DFT results

[band alignment (HSE06, as a correction to r2SCAN)] Sc2SiO5 (C2/c), (100)-oriented surface (remark: about 0.4 eV less on a face of like energy): HSE06 CBO vs. InP = 3.05 eV
[r²SCAN] LuZrCN (P4/mmm), neutral N vacancy, N-rich: E_f = 3.6 eV
[r²SCAN] CaFe2O4-type SrIn2O4: ρ = 6.81 g cm⁻³, decomposition energy (negative if stable) = -65 meV/atom, cohesive energy = 4.81 eV/atom
[r2SCAN+rVV10] YInTe2 (R-3m): magnetic moment = 0.0 μ_B/atom
[r2SCAN+rVV10] CsZnInSe3 (Cmcm): bulk modulus K = 29 GPa
[r2SCAN+rVV10] Bi8Se7 (P-3m1): bulk modulus K = 37 GPa
[r²SCAN] Cu6Ge (R-3m), (10-10)-oriented surface: E_surf = 1.4 J/m²
[r2SCAN+rVV10] BaNpO3 (Pm-3m): E_f = -3.4 eV/atom
[r²SCAN] PaPt8 (I4/mmm): E_f = -0.6 eV/atom
[RPA, on RPBE's structures] MgZrBi (P4/nmm), (001)-oriented surface, sites: 1: CO adsorption energy (RPA) = -0.35 eV
[r²SCAN] CaRh6GeP3 (P-6m2): E_f = -0.9 eV/atom
[r²SCAN] Cu2Al2Te3S (C2), neutral copper vacancy: M_tot(with vacancy) − M_tot(pristine) = 0.00 μB